With ωB97M-V/SMD//B3LYP-D4 with no outer waters, we obtain for aqueous [ZnBr(H2O)5]⁺ (octahedral, singlet) a Zn IAO atomic charge of 1.52 e, a Br ligand charge (IAO) of -0.81 e, an average IAO charge per water ligand of 0.06 e and a charge of the most positive hydrogen atom in the intrinsic atomic orbital basis of 0.432 e.

Calculations on polar orthorhombic HfO₂ (space group 29) with cation-site Gd at 6.25% and compensating O vacancies on 1.56% of the O sublattice ((111) film at +3% biaxial strain, one quasi-random Hf30Gd2O63 cell) with r2SCAN+rVV10 (remark: not checked against measurements) yield a unit-cell edge length a of 5.317 angstrom, a cell parameter b of 5.107 angstrom and a cell parameter c of 5.121 angstrom.

Calculations on chlorine transfer from adsorbed SiCl₃CH₃ to the Si-terminated HfSi(210) surface (b < c < a setting) to form adsorbed SiCl₂CH₃ with harmonic transition-state theory on optB88-vdW//rev-vdW-DF2 (remark: the same calculation in rev-vdW-DF2 missed its lab check on barriers) yield a log10(k1/s⁻¹), forward step, T = 200 °C of 9.0, a log10(k1/s⁻¹), forward step, T = 300 °C of 9.6, a log10(k1/s⁻¹), forward step, T = 400 °C of 10.0, a log10 kb (s⁻¹ per site, unit coverages) at 300 °C of -7.0 and a log10 of the fraction of gas-phase collisions with the surface that lead to reaction at 300 °C of -0.4.

Calculations on a single W adatom on the Mo(110) surface whose outermost layer is one-quarter Si with r2SCAN+rVV10 (remark: the added element's arrangement is assumed) yield a dTS(ad–Mo), shortest, lowest-barrier hop of 2.33 angstrom, an adatom height at the transition state of the easiest hop, relative to the clean surface's outermost atom of 1.79 angstrom, a q_Bader(TS), lowest-barrier hop of -0.09 e and a size of the adatom's Hirshfeld spin moment at the activated state of the easiest hop of 0.26 μ_B.

Calculations on tris(dimethylamino)(methyl)silane adsorbed on amorphous Si₃N₄, surface groups: 4.3 NH₂/nm² + 4.3 NH/nm² (1.16 nm² cell, gas at 10 Pa) with transition-state theory on r2SCAN+rVV10 (remark: not checked against measurements; one patch of a glass that a learned potential made; the slab has a lower form) yield a log10 of the fractional coverage of physisorbed or chemisorbed intact molecules in equilibrium with the gas at 250 °C, not counting reactions of -7.5.

With rev-vdW-DF2//r2SCAN+rVV10, we obtain for the reaction Al* + CH3COOH(g) → Al(CH3COO)* + H* (on O) at a top Al atom (originally bonded to 3 O) on bare α-Al2O3(0001) (1.37 nm² cell) (remark: not checked against measurements) a ΔE of ligand uptake of -2.18 eV.

With harmonic transition-state theory on optB88-vdW//rev-vdW-DF2, we obtain for the decomposition of chemisorbed or physisorbed Al(CH₂CHCH₂)Cl to surface-bound Al(CH₂CHCH₂) and Cl on Al/Ir-terminated IrAl(110) (remark: the same calculation in rev-vdW-DF2 missed its lab check on barriers) a log10(k1/s⁻¹), forward step, T = 200 °C of 4.2, a log10(k1/s⁻¹), forward step, T = 300 °C of 5.7, a log10(k1/s⁻¹), forward step, T = 400 °C of 6.9 and a log10 kb (s⁻¹ per site, unit coverages) at 300 °C of 13.1.

Calculations on a trivalent silicon center bonded to one Si and two O atoms near the interface in SiO₂-covered Si₀.₇₅Ge₀.₂₅(110) strained to match Si (1.4 Å into the amorphous SiO2 from interface 1, total charge +1, reaction: Si-H + H on an anion → bare Si + H2) with r²SCAN (remark: one path at one site in one model; the same calculation in HSE06 missed its lab check) yield a forward reaction barrier of 0.33 eV, an energy of the transition state relative to the final state of 0.31 eV and a total-energy change from initial to final state of 0.02 eV.

Calculations on the reaction Hf(OtBu)4 → Hf(OtBu)3* + OtBu* (Hf(OtBu)4 = tetrakis(tert-butoxo)hafnium) at a full inhibitor layer of ethanol (bound by EtOH → C2H5O* + ½ H2; 6.7 per nm²), less one molecule per cell, on clean (110) surface of tungsten (1.48 nm² cell) with r2SCAN+rVV10 (remark: not checked against measurements; a higher saddle may lie on the way; an inhibitor lifts off the surface, over an unknown barrier; from a constrained structure, not a true saddle; includes a rearrangement of the surface; the inhibitors move aside, over an unknown barrier; the reference layer relaxed to a lower form) yield a saddle-point energy relative to the isolated reactants of 1.18 eV, a surface reaction barrier starting from the adsorbed state of 2.11 eV and a change in transition-state energy due to the inhibitor (inhibited − uninhibited, most favorable site on each) of 4.08 eV.

Calculations on isopropanol adsorbed on bare TiN(100) (1.16 nm² cell) with transition-state theory on optB88-vdW//r2SCAN+rVV10 (remark: not checked against measurements; its electronic state is in doubt) yield an Arrhenius parameter Ea of molecular desorption at 250 °C of 0.81 eV, a lg(k_des/s⁻¹), molecular desorption, T = 150 °C of 7.1, a lg(k_des/s⁻¹), molecular desorption, T = 250 °C of 8.9, a lg(k_des/s⁻¹), molecular desorption, T = 350 °C of 10.2 and a lg(k_des/s⁻¹), molecular desorption, T = 450 °C of 11.1.

Calculations on the removal of one surface atom as CuF(g) on F adsorbed on clean Cu(111), coverage 13.7 nm⁻² (0.66 nm² cell) with rev-vdW-DF2//r2SCAN+rVV10 (remark: not checked against measurements; a rebuilt layer, which a real surface needn't reach; an upper bound) yield an energy required for removal at the least strongly held site found, any ligands being taken from the surface of 3.13 eV.

With rev-vdW-DF2, we obtain for the reaction CHC* → CH* + C* on Ru(0001) precovered with 3.9 CO per nm² (1.02 nm² cell) (remark: this method missed its lab check on clean surfaces' barriers) an activation barrier relative to the adsorbed reactant of 1.10 eV, an activation barrier for the back reaction starting from separately adsorbed products of 1.22 eV and an ETS(covered) − ETS(clean), both relative to the gas phase of 0.12 eV.

Calculations on an isolated pair of neutral K and Hg atoms (lowest electronic state found, head-on collision, by centre-of-mass energy) with scalar-relativistic r2SCAN (remark: not checked against measurements) yield a minimum internuclear distance at a collision energy of 1 eV of 2.528 angstrom, a minimum internuclear distance at a collision energy of 3 eV of 2.188 angstrom, a minimum internuclear distance at a collision energy of 10 eV of 1.780 angstrom, a minimum internuclear distance at a collision energy of 30 eV of 1.449 angstrom, a minimum internuclear distance at a collision energy of 100 eV of 1.128 angstrom and a minimum internuclear distance at a collision energy of 300 eV of 0.871 angstrom.

Calculations on gaseous Sn(O)H⁻ (singlet, anion of: hydridooxotin) with ωB97X-D3(BJ) yield an internuclear separation R(Sn–O) of 1.875 angstrom, an internuclear separation R(Sn–H) of 1.862 angstrom and a H-Sn-O bond angle of 102 °.

Calculations on the aqueous cleavage of the Si-Si bond of SiH2(OH)-SiH2CH3 (a cluster model of carbon-doped silicon) by HF2⁻ (3 further explicit waters, etchant at 1 mol/L, associative path) with ωB97M-V/C-PCM//B3LYP-D4 (remark: this method missed its lab check) yield a ΔGRC relative to isolated reactants (T = 25 °C) of 23.4 kJ/mol, a ΔG_TS1 relative to the sum of the isolated reactants (Si–F bond making, T = 25 °C) of 63.8 kJ/mol, a free energy of the adduct intermediate relative to the isolated reactants at 25 °C of 36.2 kJ/mol, a relative Gibbs energy of TS2 at 25 °C (Si-Si bond cleavage and 2 H transfers, separated reactants = 0) of 89.1 kJ/mol and a free energy of the product complex with respect to the isolated reactants at 25 °C of -112.9 kJ/mol.

Calculations on the dissociation of adsorbed SiCl₃CH₃ into adsorbed CH₃ and SiCl₃ on Si-terminated C49 TiSi₂(021) (lattice parameters a < c < b) with harmonic transition-state theory on optB88-vdW//rev-vdW-DF2 (remark: the same calculation in rev-vdW-DF2 missed its lab check on barriers) yield a log10(k1/s⁻¹), forward step, T = 200 °C of -6.8, a log10(k1/s⁻¹), forward step, T = 300 °C of -3.5, a log10(k1/s⁻¹), forward step, T = 400 °C of -1.2, a log10 kb (s⁻¹ per site, unit coverages) at 300 °C of -8.6 and a log10 of the fraction of gas-phase collisions with the surface that lead to reaction at 300 °C of -15.6.

Calculations on gaseous NiBr(NH2) (name: amidobromonickel) with ωB97M-V//ωB97X-D3(BJ) yield a Ni 3d character of the added electron's orbital in the geometry-optimised anion of 83 %, a Ni 4s character of the added electron's orbital in the geometry-optimised anion of 15 % and a r.m.s. radius of the attached electron's orbital in the geometry-optimised anion of 1.0 angstrom.

With BEEF-vdW on rev-vdW-DF2 geometries, we obtain for an ordered monolayer of the alkyne C10H18 (Si-H* + R-C≡CH → Si-CH=CHR*, R = octyl) on Si(111):H (1 H per topmost Si) (3.13 molecules per nm², 2 per cell) (remark: not checked against measurements) an energy of reaction per attached molecule starting from the unfunctionalised substrate and the gas (negative if downhill) of -2.36 eV.

Calculations on an O atom (bonded to 4 In; to 3 In without the defect; 3.93 Å from the defect) at an O vacancy holding one H (charge +1; as H on metal; the missing O was bonded to 3 In and 1 Zn; nearest metals In at 2.0 Å, In at 2.2 Å, Zn at 2.2 Å, In at 2.7 Å and In at 3.5 Å) in amorphous In-Ga-Zn oxide (In:Ga:Zn = 5:1:3) with r²SCAN (remark: such values missed their lab check; a learned potential made the glass) yield a ¹⁷O QCC (C_Q) of 3.55 MHz and a quadrupole asymmetry parameter η of 0.26.

With r²SCAN, we obtain for Cl_O in low-density a-InGaZnO₄ (5.53 g/cm³) (Fermi level at the conduction band minimum, against ½Cl2 and ½O2) (remark: a learned potential made the glass; not checked against measurements) a σ(E_f) over sites, q = +1 of 0.54 eV.

With ωB97M-V//ωB97X-D3(BJ), we obtain for the dissociation of SnH₃(SiH₃)⁺ into SnH₃ and SiH₃⁺ in the gas phase (remark: not checked against measurements) a 0 K dissociation energy of 1.70 eV.

With r2SCAN+rVV10, we obtain for the reaction Si-C + HF → Si-F + H-C of one molecule with one Si-C bond in amorphous SiBCN with 8 at.% H (Si₂₈B₂₄N₅₄C₈H₁₀ model) (at one 2.01 Å bond picked as typical, with the attacked Si bonded to 2 N and 2 C, and the leaving C to 4 Si at angles of 91°, 115° and 117° to the bond) (remark: the glass is a bond-switching model; this glass's gap and easiest reactions may be those of defects; the molecule splits at another bond first) a zero-point contribution to the energy of reaction (referenced to the isolated molecule and pristine glass) of 0.16 eV.

With r2SCAN+rVV10, we obtain for a free-standing (101) film of 4 cation layers cut from polar orthorhombic (Pca21) ZrO2 (polar axis c, with 1 × (OH⁻ added on the positive face and H⁺ added on the negative face) per 37 Å² cell) (remark: not checked against measurements) a longitudinal surface stress along the 5.06 Å edge of the surface cell (negative if compressive) of 0.23 N/m, a transverse surface stress (90° to the 5.06 Å cell axis, tensile > 0) of 4.55 N/m and a shear surface stress along the 5.06 Å cell edge (absolute value) of 1.49 N/m.

Calculations on gaseous MnI(CO)3 (name: tricarbonyliodomanganese) with ωB97X-D3(BJ) (remark: a ground state's spin is unsure) yield a Mn partial atomic charge (Hirshfeld) of 0.07 e, an I partial atomic charge (Hirshfeld) of -0.14 e and a net charge on each carbonyl ligand from Hirshfeld population analysis of 0.02 e.